Computed values

compound & space group & case & functional & result \\
\hline
Zn3BeS4 & R3m, rhombohedral & point defect Ag_{Zn} & the study of a defect (r2SCAN, against HSE06's band edges, with one trapped carrier's self-interaction removed) & defect formation energy E_f (E_F at midgap, most favorable chemical potentials) 0.10 eV \\
Zn3Mo2O9 & P21/m & interstitial Co & the study of a defect (r2SCAN, against HSE06's band edges) & defect formation energy E_f (E_F at midgap, most favorable chemical potentials) 1.26 eV; interstitial E_f at E_F = E_g/2 (elemental chemical potential) 0.89 eV \\
Ga4SiO8 & C2/m, monoclinic & point defect Li_{i} & the study of a defect (r2SCAN, against HSE06's band edges) & defect formation energy E_f (E_F at midgap, most favorable chemical potentials) -0.23 eV; interstitial E_f at E_F = E_g/2 (elemental chemical potential) -2.57 eV \\
Cu2GaAlS4 & I-4, tetragonal & point defect H_{i} & the study of a defect (r2SCAN, against HSE06's band edges) & defect formation energy E_f (E_F at midgap, most favorable chemical potentials) 2.19 eV \\
monoclinic ZrO2 & P21/c & interstitial O & the study of a defect (r2SCAN, against HSE06's band edges) & defect formation energy E_f (E_F at midgap, most favorable chemical potentials) 2.08 eV; interstitial E_f at E_F = E_g/2 (elemental chemical potential) 0.98 eV \\
cubic CdS & F-43m, cubic & point defect Li_{i} & the study of a defect (r2SCAN, against HSE06's band edges) & defect formation energy E_f (E_F at midgap, most favorable chemical potentials) -0.34 eV; interstitial E_f at E_F = E_g/2 (elemental chemical potential) -1.79 eV \\
Sr3MoO6 & R-3, rhombohedral & point defect N_{O} & the study of a defect (r2SCAN, against HSE06's band edges) & defect formation energy E_f (E_F at midgap, most favorable chemical potentials) 2.33 eV \\
Cd2Zn2TeSe3 & C2 & Bi on Te's site & the study of a defect (r2SCAN+rVV10, against HSE06's band edges) & defect formation energy E_f (E_F at midgap, most favorable chemical potentials) 1.39 eV; mid-gap defect formation energy minimised over sites and allowed chemical potentials 1.39 eV \\
Ag2CdSiSe3S & Cm, monoclinic & point defect Cd_{i} & the study of a defect (r2SCAN+rVV10, against HSE06's band edges) & defect formation energy E_f (E_F at midgap, most favorable chemical potentials) 2.29 eV; interstitial E_f at E_F = E_g/2 (elemental chemical potential) 1.28 eV \\
MgGaAlO4 & P4122, tetragonal & point defect Ga_{Al} & the study of a defect (r2SCAN, against HSE06's band edges, with one trapped carrier's self-interaction removed) & defect formation energy E_f (E_F at midgap, most favorable chemical potentials) 0.17 eV \\
Cu6Zn3Sn3Se4S8 & Cm, monoclinic & point defect Cu_{i} & the study of a defect (r2SCAN, against HSE06's band edges) & defect formation energy E_f (E_F at midgap, most favorable chemical potentials) 1.07 eV; interstitial E_f at E_F = E_g/2 (elemental chemical potential) 1.07 eV \\
CuAlTe2 & I-42d & Cd on Al's site & the study of a defect (r2SCAN, against HSE06's band edges) & defect formation energy E_f (E_F at midgap, most favorable chemical potentials) -0.27 eV \\
Al2Si2O7 & C2/c, monoclinic & point defect S_{i} & the study of a defect (r2SCAN, against HSE06's band edges) & defect formation energy E_f (E_F at midgap, most favorable chemical potentials) 3.63 eV; interstitial E_f at E_F = E_g/2 (elemental chemical potential) 3.63 eV \\
BaTi4O9 & Pmmn, orthorhombic & point defect Na_{i} & the study of a defect (r2SCAN, against HSE06's band edges, with one trapped carrier's self-interaction removed) & defect formation energy E_f (E_F at midgap, most favorable chemical potentials) -0.63 eV; interstitial E_f at E_F = E_g/2 (elemental chemical potential) -2.01 eV \\
AlAsO4 & I-4 & Be on Al's site & the study of a defect (r2SCAN+rVV10, against HSE06's band edges, with one trapped carrier's self-interaction removed) & defect formation energy E_f (E_F at midgap, most favorable chemical potentials) 1.21 eV \\
MgBeSn2P4 & I-4, tetragonal & point defect Cu_{i} & the study of a defect (r2SCAN, against HSE06's band edges) & defect formation energy E_f (E_F at midgap, most favorable chemical potentials) 1.11 eV; interstitial E_f at E_F = E_g/2 (elemental chemical potential) 0.98 eV \\
Gd2S3-type Y2O3 & - & point defect As_{i} & the study of a defect (r2SCAN, against HSE06's band edges) & defect formation energy E_f (E_F at midgap, most favorable chemical potentials) 4.39 eV; interstitial E_f at E_F = E_g/2 (elemental chemical potential) 4.39 eV \\
Ag2ZnIn2S5 & Cm, monoclinic & point defect Na_{Zn} & the study of a defect (r2SCAN, against HSE06's band edges) & defect formation energy E_f (E_F at midgap, most favorable chemical potentials) 0.45 eV \\
ZnInAsSe & R3m, rhombohedral & point defect Ag_{i} & the study of a defect (r2SCAN+rVV10, against HSE06's band edges) & defect formation energy E_f (E_F at midgap, most favorable chemical potentials) 1.36 eV; interstitial E_f at E_F = E_g/2 (elemental chemical potential) 1.36 eV \\
4H-SiC & - & point defect Cl_{Si} & the study of a defect (r2SCAN, against HSE06's band edges) & defect formation energy E_f (E_F at midgap, most favorable chemical potentials) 9.34 eV; mid-gap defect formation energy minimised over sites and allowed chemical potentials 9.34 eV \\
MgB9N & R-3m, rhombohedral & point defect Co_{B} & the study of a defect (r2SCAN, against HSE06's band edges) & defect formation energy E_f (E_F at midgap, most favorable chemical potentials) 3.90 eV; mid-gap defect formation energy minimised over sites and allowed chemical potentials 3.90 eV \\
HgCd3S4 & P-43m, cubic & point defect Al_{i} & the study of a defect (r2SCAN+rVV10, against HSE06's band edges) & defect formation energy E_f (E_F at midgap, most favorable chemical potentials) 1.17 eV; interstitial E_f at E_F = E_g/2 (elemental chemical potential) -1.36 eV \\
MgHgTe2 & R3m, rhombohedral & point defect S_{i} & the study of a defect (r2SCAN+rVV10, against HSE06's band edges) & defect formation energy E_f (E_F at midgap, most favorable chemical potentials) 1.70 eV; interstitial E_f at E_F = E_g/2 (elemental chemical potential) 0.27 eV \\
MgZnSn2As4 & I-4 & interstitial F & the study of a defect (r2SCAN+rVV10, against HSE06's band edges) & defect formation energy E_f (E_F at midgap, most favorable chemical potentials) 2.09 eV; interstitial E_f at E_F = E_g/2 (elemental chemical potential) -3.02 eV \\
Bi2Ge3O9 & P63/m & Pb on Bi's site & the study of a defect (r2SCAN, against HSE06's band edges, with one trapped carrier's self-interaction removed) & defect formation energy E_f (E_F at midgap, most favorable chemical potentials) 0.33 eV \\
beta-CdP2 & - & point defect Ga_{P} & the study of a defect (r2SCAN, against HSE06's band edges) & defect formation energy E_f (E_F at midgap, most favorable chemical potentials) 1.86 eV \\
wolframite-type MgMoO4 & P2/c & interstitial Co & the study of a defect (r2SCAN, against HSE06's band edges) & defect formation energy E_f (E_F at midgap, most favorable chemical potentials) -1.15 eV; interstitial E_f at E_F = E_g/2 (elemental chemical potential) -1.15 eV \\
B-Nb2O5 & C2/c, monoclinic & point defect Ga_{i} & the study of a defect (r2SCAN, against HSE06's band edges, with one trapped carrier's self-interaction removed) & defect formation energy E_f (E_F at midgap, most favorable chemical potentials) -3.18 eV; interstitial E_f at E_F = E_g/2 (elemental chemical potential) -3.67 eV \\
c-In2O3 & - & point defect Al_{i} & the study of a defect (r2SCAN, against HSE06's band edges) & defect formation energy E_f (E_F at midgap, most favorable chemical potentials) -0.80 eV; interstitial E_f at E_F = E_g/2 (elemental chemical potential) -4.48 eV \\
Ga3AsTe2Se & Cm, monoclinic & point defect Sb_{Te} & the study of a defect (r2SCAN+rVV10, against HSE06's band edges) & defect formation energy E_f (E_F at midgap, most favorable chemical potentials) 0.83 eV \\
MgHg2Cd2Te5 & I-4m2, tetragonal & point defect H_{i} & the study of a defect (r2SCAN+rVV10, against HSE06's band edges) & defect formation energy E_f (E_F at midgap, most favorable chemical potentials) 1.42 eV \\
Zr2TiO6 & P42/mnm & Fe on Zr's site & the study of a defect (r2SCAN, against HSE06's band edges) & defect formation energy E_f (E_F at midgap, most favorable chemical potentials) 0.37 eV \\